Calculated properties

| Compound | Case | Functional | Remark | log10 surface reaction rate constant (s⁻¹, from the adsorbed state, 300 °C) | log10 surface reaction rate constant (s⁻¹, from the adsorbed state, 400 °C) |
|---|---|---|---|---|---|
| α-cristobalite SiO2(101) with 4.9 single silanols per nm² | reaction O-W(NtBu)2(NMe2)* + NH3 → O-W(NtBu)2(NH2)* + HNMe2 (co-reactant's ligand exchange; following O-H* + W(NtBu)2(NMe2)2 → O-W(NtBu)2(NMe2)* + HNMe2; the grafted W is bonded to one O of the surface), 1.63 nm² cell | transition-state theory on rev-vdW-DF2//r2SCAN+rVV10 | r2SCAN+rVV10 missed its lab check on barriers; a higher saddle may lie on the way; the products lie above the transition state | 3.2 | 4.3 |